DFT results

| formula | case | theory | remark | ΔE_rxn [eV] |
|---|---|---|---|---|
| normal Si-O bond in the near-interface region of SiO2 on the polar faces of 4H-SiC | 1.7 Å into the amorphous SiO2 from interface 1, the Si face, (0001), of 4H-SiC against SiO2, total charge 0, reaction: among the atoms of Si-O + HF, a step that breaks F-H and forms Si-F and O-H | r2SCAN | one path at one site in one model; not checked against measurements | 0.90 |
| Ge dangling bond with two Ge and one Si back-bond near the SiO2/Si0.25Ge0.75(001) interface, the Si0.25Ge0.75 relaxed | 0.5 Å into the Si0.25Ge0.75 from interface 2, total charge 0, reaction: Ge• + HCl → Ge-Cl + H | HISS | one path at one site in one model; the released atom ends up bonded, not free; an end point may not be fully relaxed; the path dips below its start; the reactants have a lower arrangement; not checked against measurements | -0.88 |
| dangling bond on a Ge atom back-bonded to three O atoms near the interface between nitrided GeO2 and Ge(001) | 5.1 Å into the amorphous GeO2 from interface 1, total charge 0, reaction: Ge• + HF → Ge-F + H | HSE06 | one path at one site in one model; the released atom ends up bonded, not free; an end point may not be fully relaxed; the path dips below its end; not checked against measurements | 0.00 |